DFT results

- Ti4HfCN4 [R3m]: PET-OMAD-S (machine-learned potential) bulk modulus K 252 GPa